AlAsO4 (F-43m)
functional: DFT-PBEsol
theoretical smallest direct gap: 4.044 eV